DFT results

DD-r²SCAN run on monoclinic ZrO2 [P21/c], Ca on Zr's site next to Ta on Zr's site, in its lowest form at each charge (remark: the supercell may bias an open shell's anisotropy; not checked against measurements) finished: ∂E^f/∂ε_biax, (001) plane, tensile ε > 0, q = -2, E_F = VBM = -161 meV/%, formation energy change per unit tensile strain under [100] uniaxial stress, q = -2, E_F at the valence band maximum = -117 meV/%
hybrid DFT (HSE06) run on alpha-quartz SiO2 [P3221], S on O's site next to S on O's site, in its lowest form at each charge (remark: the supercell may bias an open shell's anisotropy; not checked against measurements) finished: ∂E^f/∂ε_biax, (001) plane, tensile ε > 0, q = +1, E_F = VBM = -106 meV/%, dE_f/dε for uniaxial stress ∥ [100] (ε > 0 in tension, q = +1, E_F = E_VBM, min. over orientations) = -52 meV/%, maximum strain derivative of the defect formation energy over orientations, uniaxial tension along [100], charge state +1, Fermi level at the VBM = -48 meV/%
hybrid DFT (HSE06) run on alpha-Al2O3 [R-3c], Zn on Al's site next to a vacancy of Al, in its lowest form at each charge (remark: the supercell may bias an open shell's anisotropy; not checked against measurements) finished: ∂E^f/∂ε_biax, (001) plane, tensile ε > 0, q = -2, E_F = VBM = -402 meV/%, dE_f/dε for uniaxial stress ∥ [100] (ε > 0 in tension, q = -2, E_F = E_VBM, min. over orientations) = -155 meV/%, maximum strain derivative of the defect formation energy over orientations, uniaxial tension along [100], charge state -2, Fermi level at the VBM = -117 meV/%
hybrid DFT (HSE06) run on HfSiO4 [I4_1/amd], titanium-for-hafnium substitution next to a nitrogen-for-oxygen substitution, minimum-energy configuration at every charge state (remark: the supercell may bias an open shell's anisotropy; not checked against measurements) finished: biaxial strain coefficient of the formation energy, (001) plane, tensile strain positive, charge state q = 0 = 123 meV/%, rate of change of the formation energy with uniaxial-stress tensile strain along [100], q = 0, lowest value over orientations = 43 meV/%, strain derivative of the defect formation energy for uniaxial stress along [100] (tensile strain positive), charge state 0, maximum over defect orientations = 74 meV/%
hybrid DFT (HSE06) run on monoclinic HfO2, copper interstitial next to a lanthanum-for-hafnium substitution, minimum-energy configuration at every charge state (remark: the supercell may bias an open shell's anisotropy; not checked against measurements) finished: ∂E^f/∂ε_biax, (001) plane, tensile ε > 0, q = +1, E_F = VBM = -373 meV/%, formation energy change per unit tensile strain under [100] uniaxial stress, q = +1, E_F at the valence band maximum = -155 meV/%
DFT (r2SCAN) run on ZrHfO4 [Pc], tantalum-for-hafnium substitution next to a scandium-for-hafnium substitution, ordered alloy, ground-state structure in each charge state (remark: the supercell may bias an open shell's anisotropy; not checked against measurements) finished: ∂E^f/∂ε_biax, (001) plane, tensile ε > 0, q = -1, E_F = VBM = 33 meV/%, formation energy change per unit tensile strain under [100] uniaxial stress, q = -1, E_F at the valence band maximum = 38 meV/%
DD-r²SCAN run on rhombohedral LaAlO3 [R-3c], Co on Al's site, in its lowest form at each charge (remark: rough, as the host's stress is far from linear; the supercell may bias an open shell's anisotropy; not checked against measurements) finished: ∂E^f/∂ε_biax, (001) plane, tensile ε > 0, q = -1, E_F = VBM = -208 meV/%, formation energy change per unit tensile strain under [100] uniaxial stress, q = -1, E_F at the valence band maximum = -49 meV/%
hybrid DFT (HSE06) run on β-Ga2O3 [C2/m], zinc-for-gallium substitution next to a germanium-for-gallium substitution, minimum-energy configuration at every charge state (remark: the pair may not be bound; the supercell may bias an open shell's anisotropy; not checked against measurements) finished: ∂E^f/∂ε_biax, (001) plane, tensile ε > 0, q = +2, E_F = VBM = -122 meV/%, formation energy change per unit tensile strain under [100] uniaxial stress, q = +2, E_F at the valence band maximum = -43 meV/%
DD-r²SCAN run on A-type La2O3, yttrium-for-lanthanum substitution next to a hafnium-for-lanthanum substitution, minimum-energy configuration at every charge state (remark: the supercell may bias an open shell's anisotropy; not checked against measurements) finished: biaxial strain coefficient of the formation energy, (001) plane, tensile strain positive, charge state q = 0 = 206 meV/%, rate of change of the formation energy with uniaxial-stress tensile strain along [100], q = 0, lowest value over orientations = 3 meV/%, strain derivative of the defect formation energy for uniaxial stress along [100] (tensile strain positive), charge state 0, maximum over defect orientations = 59 meV/%
DD-r²SCAN run on rutile GeO2 [P4_2/mnm], aluminum-for-germanium substitution next to an aluminum-for-germanium substitution, minimum-energy configuration at every charge state (remark: the supercell may bias an open shell's anisotropy; not checked against measurements) finished: biaxial strain coefficient of the formation energy, (001) plane, tensile strain positive, charge state q = 0 = -36 meV/%, slope of defect formation energy vs. axial tensile strain, uniaxial stress in the [100] direction, q = 0 = -9 meV/%
DD-r²SCAN run on cubic Y2O3 [Ia-3], Al on Y's site next to F on O's site, in its lowest form at each charge (remark: the supercell may bias an open shell's anisotropy; not checked against measurements) finished: minimum dE_f/dε over defect orientations for biaxial tensile strain in the (001) plane, charge state 0 = 90 meV/%, biaxial strain coefficient of the defect formation energy ((001) plane, tensile positive), highest value over all orientations, charge state 0 = 113 meV/%, rate of change of the formation energy with uniaxial-stress tensile strain along [110], q = 0, lowest value over orientations = 15 meV/%, strain derivative of the defect formation energy for uniaxial stress along [110] (tensile strain positive), charge state 0, maximum over defect orientations = 66 meV/%